formula, symmetry, case, theory, remark, result
Rb3SiTe3, C2/m, -, HLE17, -, hole eff. mass (directional harmonic avg.) 1.241 m₀
WSSe, P3m1, +0.75% biaxial strain in the (0001) plane, r²SCAN+D3(BJ), -, hole eff. mass (directional harmonic avg.) 0.801 m₀; energy relative to the unstrained structure 1.747 meV per atom; direction-averaged in-plane stress σip (positive for tension) 2.001 GPa
InS, P63/mmc, at 4 GPa, r²SCAN+D3(BJ), -, hole eff. mass (directional harmonic avg.) 0.327 m₀
VInO4, Cmcm, +2% biaxial strain in the (001) plane, r2SCAN meta-GGA, doubtful, hole eff. mass (directional harmonic avg.) 1.996 m₀
Sr4TeSe3, P4/mmm, -, DFT (PBEsol), -, hole eff. mass (directional harmonic avg.) 0.361 m₀
MnCa2SbO6, C2/m, +2.4% shear strain between [001] and [010], r²SCAN+rVV10, not the ground state, hole eff. mass (directional harmonic avg.) 1.399 m₀; largest local spin magnetic moment μ_spin 3.407 Bohr magnetons; energy relative to the unstrained structure 1.700 meV per atom; shear stress 1.939 GPa
Zn2MgSeTe2, P3m1, -, TASK, -, hole eff. mass (directional harmonic avg.) 0.386 m₀
GeCl4, I-42m, at 6 GPa, TASK, doubtful, hole eff. mass (directional harmonic avg.) 3.227 m₀
ordered Zn0.6Mg0.4S0.8Se0.2, I-4m2, -, r2SCAN meta-GGA, -, hole eff. mass (directional harmonic avg.) 0.531 m₀
ordered SnTe0.25S1.75, P3m1, -, r²SCAN-L, -, hole eff. mass (directional harmonic avg.) 0.566 m₀
chalcopyrite AlAgS2, -, -, GLLB-SC, -, hole eff. mass (directional harmonic avg.) 0.992 m₀
NaBiPb2O6, C2/m, -, mBJ, -, hole eff. mass (directional harmonic avg.) 2.283 m₀
Mg2GeO4, I-42d, on the lattice of Mg2SiO4, DFT (PBEsol), doubtful, hole eff. mass (directional harmonic avg.) 4.202 m₀
Al3Ga3InAs7, R3m, -1.5% biaxial strain in the (0001) plane, r2SCAN meta-GGA, -, hole eff. mass (directional harmonic avg.) 0.257 m₀; energy relative to the unstrained structure 5.494 meV per atom; direction-averaged in-plane stress σip (positive for tension) -2.548 GPa
cubic perovskite SnSrO3, -, "+3% biaxial strain in the (111) plane, other dimensions held", GLLB-SC, doubtful, hole eff. mass (directional harmonic avg.) 1.278 m₀
CH7N7O4, Pc, "-3% biaxial strain in the (001) plane, other dimensions held", r²SCAN+D4, doubtful, hole eff. mass (directional harmonic avg.) 4.044 m₀
C8H18N4O6, P21/c, at 1 GPa, rVV10, doubtful, hole eff. mass (directional harmonic avg.) 6.894 m₀
ordered LaTa0.5Nb0.5O4, C2, -1.6% biaxial strain in the (100) plane, SCAN, doubtful, hole eff. mass (directional harmonic avg.) 2.161 m₀
δ-VPO5, -, +1% uniaxial strain along [001], WC, doubtful, hole eff. mass (directional harmonic avg.) 6.438 m₀
Al2Ga5Sb7, I-4m2, +2.4% uniaxial strain along [001], LAK, -, hole eff. mass (directional harmonic avg.) 0.113 m₀
LiAcFeH6, P3m1, -1% uniaxial strain along [0001], r2SCAN meta-GGA, doubtful, hole eff. mass (directional harmonic avg.) 7.201 m₀
C6H8Cl4Hg2N2, P-1, -, rVV10, -, hole eff. mass (directional harmonic avg.) 1.341 m₀; polycrystalline shear modulus in the Voigt-Reuss-Hill approximation 5.70 GPa; VRH Young's modulus 15.19 GPa; Voigt-Reuss-Hill Poisson ratio ν_VRH 0.331
Lu2SSe2, Immm, "+2% uniaxial strain along [001], other dimensions held", mTASK, -, hole eff. mass (directional harmonic avg.) 0.446 m₀
Sc2Ba2O5, P4/mmm, -, r²SCAN+rVV10, -, hole eff. mass (directional harmonic avg.) 1.200 m₀